Calculated properties

Compound & System & Method & Remark & Effective coordination number in cation layer 1 from the surface, averaged over both faces & Effective coordination number in cation layer 2 from the surface, averaged over both faces & Effective coordination number in cation layer 3 from the surface, averaged over both faces \\
\hline
antipolar Pbca HfO$_{2}$ (001) slab in vacuum (6 cation layers) & indexed on a 10.0 × 5.2 × 5.0 Å cell, with 2 HF taken up on each face per 52 Å² cell & r2SCAN+rVV10 & not checked against measurements & 6.1 & 6.8 & 6.8 \\